* MgSe2 (space group Pnnm): WC ΔE_f -0.84 eV atom⁻¹